Simulation summary

TlSe-type InGaTe2 (I4/mcm), Co substituting for In, 1 in 8 by r²SCAN (remark: doubtful: the cell's symmetry or starting geometry may have kept it from a lower structure) → substitutional energy 3.09 eV
Ba6Mg5Ag (Cmmm), (010)-oriented surface, 9.0 Å film by HISS → work function Φ 2.62 eV
CaAg2Zn9 (C2/m) by HSE06 → electronic density of states near the Fermi level (within about 0.4 eV) 0.185 states/eV per atom
NaICl2 (P63/mmc), (10-10) surface, 15.2 Å film by HSE06 → valence band maximum below the vacuum level 6.82 eV
Nb6TaMo4Ti (Immm) by r²SCAN → electronic density of states near the Fermi level (within about 0.4 eV) 0.977 states/eV per atom, energy relative to the composition-weighted average of Nb6Mo5Ti and Nb6Ta5Ti in their Immm forms -0.183 meV atom⁻¹
Ga5PSb4 (Imm2), (100)-oriented surface, 6.3 Å film by LDA → calculated min. direct gap 0.377 eV
B5N2PAs2 (Cm) by GGA-PBEsol → calculated largest gap near EF 0.435 eV, calculated energy of the lowest unoccupied state relative to the highest occupied state 0.435 eV
AsNbO4 (P2_1), Ge-for-As substitution, 1 in 4 by r2SCAN+D3(BJ)-ATM → total magnetization of the cell 1 Bohr magnetons, highest spin moment of any atom 0.151 Bohr magnetons